Calculated properties

When the splitting of H2* into 2 H* on Si-terminated TaSi2(10-12) with Si precoverage of 11.8 per nm² (in-plane cell area 1.53 nm²) is calculated with r²SCAN+rVV10//rev-vdW-DF2 (remark: the same calculation in rev-vdW-DF2 missed its lab check on clean surfaces' barriers; the clean surface's value is doubtful; it binds differently on the clean surface), the ΔE_a,app (covered − clean), with gas-phase reference states is -0.03 eV.
We ran RPBE//rev-vdW-DF2 on the dissociation of adsorbed SiH3N(CH3)2 into adsorbed N(CH3)2 and SiH3 on the Ru/Si-terminated (110) surface of CsCl-structured RuSi bearing 14.4 Si atoms per nm² (in-plane cell area 0.97 nm²) (remark: it binds differently on the clean surface) and found that its ΔE_a,app (covered − clean), with gas-phase reference states is 0.71 eV.
When the reaction Ti(N(CH3)2)2Cl2* → Ti(N(CH3)2)2Cl* + Cl* on Al-terminated γ-TiAl(110) precovered with 3.7 CH3CH(CH2)CH3 per nm² (in-plane cell area 1.37 nm²) is calculated with rev-vdW-DF2 (remark: this method missed its lab check on clean surfaces' barriers; the surface itself rearranges; the layer rearranges into a higher form than its reference, and a lower one may exist; may include a further rebuilding of the surface; getting through the layer probably has a higher barrier; it binds differently on the clean surface), the ΔE_a,app (covered − clean), with gas-phase reference states is 3.05 eV.
When the reaction MoO2(acac)2* → MoO2(acac)* + acac* on Mo(110) precovered with 1.1 acac per nm² (1.75 nm² cell, acac: acetylacetonate) is calculated with optB88-vdW//rev-vdW-DF2 (remark: the same calculation in rev-vdW-DF2 missed its lab check on clean surfaces' barriers; the barrier may be far too high, as the path may not begin at the reactant's lowest pose; the search may have missed a lower arrangement of the layer; the clean surface's value is doubtful), the ΔE_a,app (covered − clean), with gas-phase reference states is 0.21 eV.
When (CH3)2NNH2* → N(CH3)2* + NH2* on iridium(111) with a preadsorbed acac layer of 3.1 acac per nm² (1.61 nm² cell, acac: acetylacetonate) is calculated with RPBE//rev-vdW-DF2 (remark: the layer has a lower arrangement that the search missed; the layer rearranges into a higher form than its reference, and a lower one may exist; the search may have missed a lower arrangement of the layer; it binds differently on the clean surface; the clean surface's cell may differ in width), the ΔE_a,app (covered − clean), with gas-phase reference states is 2.66 eV.
We ran rev-vdW-DF2 on the reaction Ni(dmap)* → Ni* + dmap* on Ni/Si-terminated NiSi(111) precovered with 10.4 O per nm² (1.16 nm² cell, dmap: 1-dimethylamino-2-propoxide) (remark: this method missed its lab check on clean surfaces' barriers; the layer has a lower arrangement that the search missed; the surface itself rearranges; the layer rearranges into a lower form than its reference; the search may have missed a lower arrangement of the layer; may include a further rebuilding of the surface; the clean surface was searched harder than the layer; only an estimate, as no saddle converged) and found that its ΔE_a,app (covered − clean), with gas-phase reference states is -0.45 eV.
We ran optB88-vdW//rev-vdW-DF2 on the reaction RuOF4* + Al* → RuOF3* + AlF* on Ru(0001) precovered with 13.8 Al per nm² (1.02 nm² cell) (remark: the same calculation in rev-vdW-DF2 missed its lab check on clean surfaces' barriers; the barrier may be too high, as the path starts above the reactants' lowest state; the barrier may be too low, as DFT didn't follow the whole path; the clean surface was searched harder than the layer) and found that its ΔE_a,app (covered − clean), with gas-phase reference states is -0.82 eV.
When Br transfer from adsorbed TiBr4 to the surface, leaving adsorbed TiBr3, on Si-terminated C54-TiSi2(111) already bearing 8.8 CH3 per square nanometer (in-plane cell area 1.36 nm²) is calculated with RPBE//rev-vdW-DF2 (remark: the surface itself rearranges; the layer rearranges into a higher form than its reference, and a lower one may exist; may include a further rebuilding of the surface; it binds differently on the clean surface), the ΔE_a,app (covered − clean), with gas-phase reference states is 1.81 eV.
When the reaction Ni(CH2CHCH2)(Cp)* → Ni(CH2CHCH2)* + (Cp)* on Al/Ni-terminated NiAl(110) precovered with 3.0 (Cp) per nm² (in-plane cell area 1.64 nm²) is calculated with RPBE//rev-vdW-DF2 (remark: the barrier may be too high, as the path starts above the reactants' lowest state; DFT didn't follow the whole path; the clean surface's cell may differ in width; the clean surface's value is doubtful), the ΔE_a,app (covered − clean), with gas-phase reference states is 1.58 eV.
When the dissociation of adsorbed H2 into 2 adsorbed H on Al/Rh-terminated RhAl(110) precovered with CH3 at 8.9 per nm² (in-plane cell area 1.01 nm²) is calculated with rev-vdW-DF2 (remark: this method missed its lab check on clean surfaces' barriers; getting through the layer probably has a higher barrier; it binds differently on the clean surface), the ΔE_a,app (covered − clean), with gas-phase reference states is 0.71 eV.
We ran r²SCAN+rVV10//rev-vdW-DF2 on H2O* → OH* + H* on Rh(111) with 2.5 Me-amd per nm² (1.57 nm² cell, Me-amd: N,N'-dimethylacetamidinate) (remark: the same calculation in rev-vdW-DF2 missed its lab check on clean surfaces' barriers; the slab's lower magnetic state isn't used; it binds differently on the clean surface; the clean surface's cell may differ in width) and found that its ΔE_a,app (covered − clean), with gas-phase reference states is -0.16 eV.
When the reaction Ru(Me-amd)2(CO)2* → Ru(CH3NC(CH3)NCH2)(Me-amd)(CO)2* + H* on Al-terminated RuAl(100) precovered with 1.9 CH3CH(CH2)CH3 per nm² (1.61 nm² cell, Me-amd: N,N'-dimethylacetamidinate) is calculated with optB88-vdW//rev-vdW-DF2 (remark: the same calculation in rev-vdW-DF2 missed its lab check on clean surfaces' barriers; it binds differently on the clean surface), the ΔE_a,app (covered − clean), with gas-phase reference states is -0.95 eV.